DFT results

r2SCAN meta-GGA run on cubic TiN in Fm-3m, vacancy-assisted Sb migration, substitutional on the Ti site, paired with V_Ti (remark: not checked against measurements; activation energies built on it missed their lab check) finished: activation energy for migration in three dimensions = 3.76 eV, highest saddle-point energy for solute jumps, relative to the most stable solute–vacancy pair = 2.68 eV